## Rb2HgTiS4 in No. 70
r2SCAN+rVV10 results
effective hole mass parallel to a: 0.83 m_0
m_h* (∥ c): 1.0 m_0
hole eff. mass (b direction): 4.1 m_0